{"compound": "In-Ga-Zn oxide (amorphous, 4:1:1 metal atomic ratio)", "system": "O atom (bonded to 2 In and 2 Ga at 1.87 to 2.26 Å), defect-free, melt-quenched sample 5", "method": "DFT (r2SCAN)", "remark": "such values missed their lab check; a learned potential made the glass; the sign means little, as η is near 1", "quadrupole coupling C_Q of ¹⁷O [MHz]": -0.91, "field-gradient asymmetry η": 0.92}